Simulation summary

When In$_4$LaNi (Cmcm, orthorhombic) is calculated with r²SCAN, the total magnetic moment per atom is 0.0 μB per atom.

When full-Heusler GeMnRh$_2$ is calculated with r²SCAN, the E$_{form}$ is -0.6 eV/atom.